Simulation summary

| compound | case | method | remark | result |
|---|---|---|---|---|
| amorphous InGaZnO4 | H that isn't a hydroxyl's at an O vacancy holding two H (charge +1; with a neutral H atom or a hole on O) | LAK on r2SCAN geometries | not checked against measurements; a learned potential made the glass; such forms are almost never the stable ones; some sites aren't minima in HSE06; most sites ionize in HSE06 | isotropic part of the hydrogen-1 hyperfine tensor averaged over 10 sites 481 MHz; minimum isotropic ¹H hyperfine coupling constant over 10 sites 4 MHz; ¹H isotropic hyperfine parameter (upper end of the range over 10 sites) 854 MHz; site-to-site variation in the isotropic ¹H hyperfine coupling (1σ, 10 sites) 313 MHz; isotropic ¹H hyperfine coupling (mean over the 4 sites where it's bonded to 1 In and 1 Zn) 520 MHz; isotropic ¹H hyperfine coupling (mean over the 4 sites where it's bonded to 2 Zn) 501 MHz |
| a-InZnO (In:Zn = 1:3) | H atom (neighbours Zn at 1.74 Å (which has 4 O), Zn at 1.76 Å (4 O); nearest O at 2.41 and 2.43 Å) with the most spin in its sphere at interstitial H (charge 0; as H on metal; nearest metals Zn at 1.7 Å, Zn at 1.8 Å, Zn at 2.5 Å, Zn at 2.8 Å and Zn at 2.8 Å) | LAK on r2SCAN geometries | a learned potential made the glass; the structure isn't a minimum in HSE06; this form is never the stable one in HSE06 | ¹H isotropic hyperfine coupling constant 662 MHz; A_min(¹H) (hyperfine principal value of smallest magnitude) 659 MHz; principal ¹H hyperfine coupling constant of intermediate magnitude 661 MHz; principal value of A(¹H) with the largest magnitude 664 MHz |
| a-In–Ga–Zn–O with cation ratio In:Ga:Zn = 1:4:1 | H atom (neighbours Ga at 1.87 Å (which has 4 O); nearest O at 2.55 and 2.75 Å; H at 0.908 Å) at an O vacancy holding two H (charge +1; as H2; the missing O was bonded to 1 In and 2 Ga; nearest metals Ga at 2.1 Å, In at 2.5 Å, Ga at 2.6 Å, Ga at 2.9 Å and Ga at 3.4 Å) | LAK on r2SCAN geometries | not checked against measurements; a learned potential made the glass; this form is never the stable one in HSE06 | ¹H isotropic hyperfine coupling constant 270 MHz; A_min(¹H) (hyperfine principal value of smallest magnitude) 257 MHz; principal ¹H hyperfine coupling constant of intermediate magnitude 258 MHz; principal value of A(¹H) with the largest magnitude 293 MHz |
| a-GaZnO (Ga:Zn = 2:1) | H atom (neighbours Ga at 1.60 Å (which has 3 O), Ga at 2.00 Å (3 O); nearest O at 2.62 and 2.83 Å) at an O vacancy holding one H (charge 0; as H on metal; the missing O was bonded to 3 Ga; nearest metals Ga at 1.6 Å, Ga at 2.1 Å, Ga at 2.1 Å, Zn at 3.4 Å and Ga at 3.5 Å) | LAK on r2SCAN geometries | not checked against measurements; a learned potential made the glass; this form is never the stable one in HSE06 | ¹H isotropic hyperfine coupling constant 63.8 MHz; A_min(¹H) (hyperfine principal value of smallest magnitude) 52.9 MHz; principal ¹H hyperfine coupling constant of intermediate magnitude 55.1 MHz; principal value of A(¹H) with the largest magnitude 83.5 MHz |
| a-In–Ga–Zn–O with cation ratio In:Ga:Zn = 2:1:3 | H atom (neighbours Ga at 1.55 Å (which has 3 O), Zn at 1.98 Å (4 O); nearest O at 2.41 and 2.62 Å) at an O vacancy holding one H (charge 0; as H on metal; the missing O was bonded to 2 In, 1 Ga and 1 Zn; nearest metals In at 1.7 Å, In at 1.8 Å, Ga at 2.5 Å, Zn at 2.6 Å and Zn at 3.2 Å) | HSE06 on r2SCAN geometries | not checked against measurements; a learned potential made the glass; this form is never the stable one in HSE06 | ¹H isotropic hyperfine coupling constant 33.9 MHz; A_min(¹H) (hyperfine principal value of smallest magnitude) 31.3 MHz; principal ¹H hyperfine coupling constant of intermediate magnitude 32.0 MHz; principal value of A(¹H) with the largest magnitude 38.3 MHz |
| amorphous In-Ga-Zn oxide (In:Ga:Zn = 3:2:1) | H atom (neighbours In at 2.45 Å (which has 4 O); nearest O at 2.40 and 2.61 Å; H at 0.766 Å) at an O vacancy holding two H (charge +1; as H2; the missing O was bonded to 2 In, 1 Ga and 1 Zn; nearest metals Ga at 2.0 Å, Zn at 2.6 Å, In at 2.8 Å, In at 3.1 Å and In at 3.6 Å) | r2SCAN | not checked against measurements; a learned potential made the glass; it may ionize in a larger cell; this form is never the stable one in HSE06 | ¹H isotropic hyperfine coupling constant 134 MHz; A_min(¹H) (hyperfine principal value of smallest magnitude) 132 MHz; principal ¹H hyperfine coupling constant of intermediate magnitude 133 MHz; principal value of A(¹H) with the largest magnitude 137 MHz |
| a-In–Ga–Zn–O with cation ratio In:Ga:Zn = 4:1:1 | H that isn't a hydroxyl's at interstitial H (charge 0; with a neutral H atom or a hole on O) | LAK on r2SCAN geometries | a learned potential made the glass; such forms are almost never the stable ones; most sites ionize in HSE06 | isotropic part of the hydrogen-1 hyperfine tensor averaged over 5 sites 966 MHz; minimum isotropic ¹H hyperfine coupling constant over 5 sites 829 MHz; ¹H isotropic hyperfine parameter (upper end of the range over 5 sites) 1127 MHz; site-to-site variation in the isotropic ¹H hyperfine coupling (1σ, 5 sites) 122 MHz |
| a-In–Ga–Zn–O with cation ratio In:Ga:Zn = 1:2:1 | H that isn't a hydroxyl's at interstitial H (charge 0; with a neutral H atom or a hole on O) | LAK on r2SCAN geometries | a learned potential made the glass; such forms are almost never the stable ones; some sites aren't minima in HSE06; some sites ionize in HSE06 | isotropic part of the hydrogen-1 hyperfine tensor averaged over 9 sites 1019 MHz; minimum isotropic ¹H hyperfine coupling constant over 9 sites 759 MHz; ¹H isotropic hyperfine parameter (upper end of the range over 9 sites) 1268 MHz; site-to-site variation in the isotropic ¹H hyperfine coupling (1σ, 9 sites) 147 MHz |